Calculated properties

[DFT-PBE] La2RuGaO6 in P4/mmm: DOS near EF (about ±0.2 eV) = 0.306 states/eV per atom, spin polarization near the Fermi level = -25.27 %, largest local spin magnetic moment μ_spin = 0.497 Bohr magnetons
[DFT-PBEsol] Li₂PdSb in F4̄3m: DOS near EF (about ±0.2 eV) = 0.308 states/eV per atom, average vF = 8.187 10⁵ m/s, ħω_p (directional average) = 6.039 eV, ρ0λ averaged over transport directions = 11.47 10⁻¹⁶ Ω m²
[DFT (r2SCAN)] HfFe2 in Fd-3m: DOS near EF (about ±0.2 eV) = 0.472 states/eV per atom, spin polarization near the Fermi level = -3.83 %, largest local spin magnetic moment μ_spin = 2.458 Bohr magnetons
[vdW-DF] MoTl6 in Fm-3m: DOS near EF (about ±0.2 eV) = 0.989 states/eV per atom
[DFT-PBEsol] VNbSiN in R3m, pressurized to 4.5 GPa: DOS near EF (about ±0.2 eV) = 0.902 states/eV per atom, average vF = 3.119 10⁵ m/s
[DFT-PBEsol] NiAsSe in Immm, fixed NiAsTe cell: DOS near EF (about ±0.2 eV) = 0.660 states/eV per atom
[DFT-PBE] WC-type NbN, [0001] axis strained uniaxially by -1%: DOS near EF (about ±0.2 eV) = 0.122 states/eV per atom, strain energy = 2.563 meV per atom, uniaxial stress (tension positive) = -7.168 GPa
[DFT (LDA)] AuIn2 in Fm-3m, -1% biaxial strain in the (001) plane: DOS near EF (about ±0.2 eV) = 0.345 states/eV per atom, average vF = 11.26 10⁵ m/s
[DFT (r2SCAN)] KLaNb2O6 in P4/mmm: DOS near EF (about ±0.2 eV) = 0.288 states/eV per atom
[DFT-PBEsol] MnPdPt₃Ni₃ in P4mm: DOS near EF (about ±0.2 eV) = 1.316 states/eV per atom, spin polarization near the Fermi level = -4.74 %, largest local spin magnetic moment μ_spin = 3.174 Bohr magnetons
[DFT (LDA)] VReS4 in P-6m2, at 2 GPa: DOS near EF (about ±0.2 eV) = 0.863 states/eV per atom
[DFT-PBE] InGaP₂ in Pmmn: DOS near EF (about ±0.2 eV) = 0.476 states/eV per atom